DFT (PBEsol) gives Pd₄Au₂Cu₅ (C2/m) a lowest optical phonon at the zone centre (negative if imaginary) of 77.53 cm⁻¹.
SevenNet-0 (machine-learned potential) gives Na₂ThAg₂Se₄ (C2/m) a lowest optical phonon at the zone centre (negative if imaginary) of 40.24 cm⁻¹.